| crystal | symmetry | system | theory | remark | result |
|---|---|---|---|---|---|
| NaLiTe | Pnma | Se-for-Te substitution (SeTe), on 1 of 8 sublattice sites | TASK | - | theoretical widest gap near the Fermi level 4.644 eV; theoretical gap between filled and empty levels 4.644 eV |
| V3Ru5 | Pbam | - | HSE12s | - | theoretical band gap 0.00 eV |
| Sc2RhGa3 | P63/mmc | (10-10) surface plane, 4.5 Å slab | DFT (PBEsol) | - | work function 3.43 eV |
| YPo | Fm-3m | - | optPBE-vdW | - | bulk modulus 53 GPa |
| LiZrRhSn | F-43m | neutral Rh vacancy, 32-atom cell, from the pure elements | HSE06 hybrid DFT | doubtful: it includes the strain energy of another functional's geometry | formation energy 4.51 eV |
| Pt2AuZn6 | C2/m | - | HSEsol | - | density of states within about 0.4 eV of the Fermi level 0.212 states/eV per atom |
| SnZnSeTe | P63mc | 2D sheet, 2 layers thick | r2SCAN-L | doubtful | ionization energy 5.99 eV |
| Bi3InTe6 | Cmc21 | - | r2SCAN meta-GGA | - | theoretical smallest direct gap 0.569 eV |
| Au2CuSn3 | C2/m | - | PET-OMAD-S (machine-learned potential) | - | formation energy -0.16 eV/atom |
| CaVB4 | P6/mmm | - | PET-MAD-S 1.6 (machine-learned potential) | - | formation energy -0.54 eV/atom |
| ScAg2GaS4 | I-4 | Pb-for-Ga substitution (PbGa), on 1 of 5 sublattice sites | DFT (PBEsol) | - | substitution energy 1.73 eV |
| Ag8Ga | I4/mmm | (100) surface plane, 8.5 Å slab | DFT (PBEsol) | - | work function 4.38 eV |